Compound  System  Method  Remark  Result
β-Si₃N₄(0001) substrate with reactive-site densities of 6.0 NH₂/nm² and 6.0 NH/nm²  reaction N-Zr(NEtMe)3* + NH3 → N-Zr(NH2)(NEtMe)2* + HNEtMe (co-reactant's ligand exchange; following N-H* + Zr(NEtMe)4 → N-Zr(NEtMe)3* + HNEtMe; the grafted Zr is bonded to one NH and one NH2 of the surface), cell cross-section 1.50 nm² parallel to the surface  rev-vdW-DF2//r2SCAN+rVV10  not checked against measurements  reactant adsorption energy (negative if bound) -0.63 eV; E(separated products) − E(separated reactants) 0.13 eV; best-site reaction energy including product desorption, from separated reactants to separated products (best of the sites found) -0.10 eV; energy of reaction from isolated reactants to adsorbed products, before any product desorbs 0.02 eV; energy needed to release the adsorbed product into the gas phase 0.11 eV
SiHCl₃* → SiCl₃* + H* step on a CoSi(100) slab with Co/Si termination and 3.2 Me-amd per nm² already adsorbed  1.56 nm² cell, Me-amd: N,N'-dimethylacetamidinate  harmonic transition-state theory on rev-vdW-DF2  this method missed its lab check on clean surfaces' barriers; the layer has a lower arrangement that the search missed; a lower path may have been missed; the saddle is mainly another motion than the bond's breaking; may be too fast, as any rise to the separated fragments isn't counted  log₁₀ of the forward rate constant k_f (s⁻¹) at 200 °C 5.0; log₁₀ of the forward rate constant k_f (s⁻¹) at 300 °C 6.1; log₁₀ of the forward rate constant k_f (s⁻¹) at 400 °C 6.9; log10 of the reactive sticking coefficient at 300 °C, neglecting site blocking by the layer -5.4